Simulation summary

1. amorphous InGaZnO₄ generated with a cooling rate of 3 K/ps, Zn atom (bonded to 4 O at 1.91 to 2.01 Å) (the higher in coupling of 2 such), defect-free, quenched sample 8: DFT (r2SCAN) (remark: such values missed their lab check; a learned potential made the glass) quadrupole coupling C_Q of ⁶⁷Zn 16.9 MHz, field-gradient asymmetry η 0.84